compound & case & functional & remark & result \\
\hline
Pca2_1 ZrO$_2$ (011) slab in vacuum (8 cation layers) & polar along c, each face carrying 5 H$_2$O per 38 Å² surface cell & one-shot HSE06 on r2SCAN+rVV10 orbitals and geometries & this method missed its lab check; some molecules are loosely bound and turn easily; sensitive to the arrangement of H; the k-mesh can miss a band edge & depth of the bulk valence band maximum below the vacuum level of the positive polar face 5.98 eV; IP (bulk VBM, P⁻ surface) 8.05 eV \\
a free-standing (111) film of 3 cation layers cut from non-polar orthorhombic (Pbcn) HfO2 & indexed on a 4.9 × 5.7 × 5.2 Å cell, bare & r2SCAN+rVV10 & not checked against measurements; it may have no barrier to the lower form; only metastable; the k-mesh can miss a band edge & E$_{vac}$ − E$_{VBM}$ averaged over both surfaces 7.04 eV; electron affinity averaged over both surfaces 2.48 eV; calculated energy band gap (counting any surface states) 4.56 eV \\
a free-standing (110) film of 6 cation layers cut from anatase (I41/amd) TiO2 & bare & one-shot HSE06 on r2SCAN+rVV10 orbitals and geometries & this method missed its lab check; the k-mesh can miss a band edge & bulk-referenced ionization potential (average of the two surfaces) 7.87 eV \\
free-standing (11-20) film of 4 cation layers cut from hexagonal (P-3m1) La2O3 & Miller indices referred to a 3.9 × 3.9 × 6.1 Å cell, clean surface & HSE06 on r2SCAN+rVV10 geometries & not checked against measurements; the k-mesh can miss a band edge & E$_{vac}$ − E$_{VBM}$ averaged over both surfaces 4.71 eV; electron affinity averaged over both surfaces 0.91 eV; calculated energy band gap (counting any surface states) 3.81 eV \\
freestanding (101)-oriented tetragonal Hf$_{0.5}$Zr$_{0.5}$O$_2$ (P42/nmc) thin film with a thickness of 5 cation layers & indexed with a = 3.6 Å, b = 3.6 Å, c = 5.2 Å, Hf and Zr on alternating planes, each surface with 1 × (2 F in place of one O) per 45 Å² & r2SCAN+rVV10 & the same calculation in HSE06 missed its lab check; the k-mesh can miss a band edge & ionization energy (IE) from the bulk VBM to the higher of the two faces' vacuum levels 8.43 eV; bulk-referenced ionization potential on the side with the lower vacuum level 8.40 eV \\
unsupported (101) slab of rutile GeO$_2$ (space group P42/mnm) containing 6 cation layers & 2 adsorbed H$_2$O per face in a 2×1 cell (46 Å²) & one-shot HSE06 on r2SCAN+rVV10 orbitals and geometries & not checked against measurements; sensitive to the arrangement of H; the k-mesh can miss a band edge & E$_{vac}$ − E$_{VBM}$ averaged over both surfaces 8.19 eV; electron affinity averaged over both surfaces 4.56 eV; calculated energy band gap (counting any surface states) 3.63 eV \\
a free-standing (100) film of 8 cation layers cut from rock salt (Fm-3m) MgO & 2×2 cell, with 2 NH3 taken up on each face per 35 Å² cell & one-shot HSE06 on r2SCAN+rVV10 orbitals and geometries & not checked against measurements; sensitive to the arrangement of H; the k-mesh can miss a band edge & E$_{vac}$ − E$_{VBM}$ averaged over both surfaces 4.36 eV; electron affinity averaged over both surfaces 0.70 eV; calculated energy band gap (counting any surface states) 3.66 eV \\
freestanding (11$\bar{2}$0)-oriented α-Al$_2$O$_3$ (corundum structure, R$\bar{3}$c) film 5 cation layers thick & Miller indices referred to a 4.8 × 4.8 × 13.0 Å cell, clean surface & one-shot HSE06 on r2SCAN+rVV10 orbitals and geometries & this method missed its lab check; the k-mesh can miss a band edge & bulk-referenced ionization potential (average of the two surfaces) 9.65 eV \\